{"formula": "cubic InAl3As4", "sg": "P-43m, #215", "case": "O(i) defect, an ordered alloy", "xc": "DD-RSH-CAM", "remark": "a lower state may be missing; a charge may not be stable; this method missed its lab check", "transition level above valence band (+2/0) [eV]": 0.03, "transition level below conduction band (+2/0) [eV]": 2.22}